With DFT (r2SCAN), we obtain for BaPtP(100) surface [P213] an E_surf of 0.77 J m⁻². With r2SCAN+rVV10, we obtain for YbAu4 [I4/m] a mass density of 17.10 g cm⁻³ and a DOS at EF of 1.26 per eV per atom. Calculations on H in an interstitial position in calcite-type AlBO3 with DFT (r2SCAN) yield a H binding energy (one added atom) of -3.43 eV, a change in cell volume induced by one extra hydrogen atom of 3.0 Å3 and a ΔM_tot of the cell on adding one H atom of 1 μB. With RPBE, we obtain for Tb2Mg3Ni3(001) surface [Cm] a DFT-RPBE adsorption energy Ead of molecularly adsorbed N2 of -0.60 eV. Calculations on L12 Pt3Zn with DFT (r2SCAN) yield a formation enthalpy of -0.36 eV per atom. With DFT (r2SCAN), we obtain for Ra5Nb2O10 [C2] a formation enthalpy of -2.96 eV per atom. With DFT (r2SCAN), we obtain for spinel Y2MgTe4 a formation enthalpy of -1.51 eV per atom. With RPBE, we obtain for the (10-11) surface of LiLaBi [P63/mmc] a RPBE ΔE_ads(*H) of -1.07 eV, a RPBE ΔE_ads(*N) of -3.12 eV and a RPBE adsorption energy difference E_ads(H) − E_ads(N) of 2.05 eV. Measurements on CaS (Fm-3m) find a density of 2.56 g/cm³ (296.75 K) and a cohesive energy of 228 kcal/mol (298 K). Calculations on rock-salt CaS with DFT (r2SCAN) yield a mass density of 2.59 g cm⁻³, an E_hull (compound itself excluded from the hull) of -399 meV atom⁻¹ and an atomisation energy per atom of 4.98 eV per atom. Calculations on Si: the Si(001) surface with 1 As, 1 Si and 2 H added, structure 7cc00d with PBEsol yield an energy difference ΔE with respect to the starting configuration of -0.12 eV. Calculations on Hg2Zr5N4 [R-3m] with DFT (r2SCAN) yield a formation enthalpy of -1.45 eV per atom. With DFT (r2SCAN), we obtain for the (10-17) surface of YThN2 [R-3m] an E_vac − EF of 2.41 eV.